DFT results

At the r2SCAN meta-GGA level, hexagonal Cr3AlC2 (space group P63/mmc) shows a crystal density of 5.26 g/cc, an energy relative to competing phases of 25 meV atom⁻¹, an E_coh per atom of 4.94 eV/atom and a DOS(EF) of 0.59 per eV per atom.